{"compound": "low-density amorphous InGaZnO₄ (5.53 g/cm³)", "system": "O atom (bonded to 2 In and 1 Ga; 3.34 Å from the defect) at an O vacancy (charge 0; the missing O was bonded to 1 In and 2 Ga; nearest metals Ga at 1.6 Å, In at 1.7 Å, Ga at 2.5 Å, Zn at 3.0 Å and Ga at 3.5 Å)", "method": "HSE06 on r²SCAN geometries", "remark": "such values missed their lab check; a learned potential made the glass", "quadrupole coupling C_Q of ¹⁷O [MHz]": 4.86}